Within r2SCAN+rVV10, the (0001) surface of AlN with an F : top-Al ratio of 3 : 4, loaded with 8.0 HF/nm² (1.00 nm² cell) (remark: a rebuilt layer, which a real surface needn't reach; the polar slab has an unscreened field) is found to have a mean length of the intact back bonds to F before the modification (lifted surface Al bonded to 2 F of the added atoms) of 1.837 Å.